{"formula": "N vacancy with added F near the Al2O3/GaN(0001) interface", "case": "0.9 Å from the Al2O3/N-face GaN(000-1) interface (interface 2), on the GaN side", "xc": "DFT (r2SCAN)", "remark": "one site in one model; not checked against measurements", "ΔEb (positive if bound) with respect to F_i 5.1 Å deep in the GaN, EF at midgap(GaN) [eV]": 4.70, "energy to release F into an interstitial site 5.1 Å into GaN, Fermi level at the GaN conduction-band minimum [eV]": 2.82}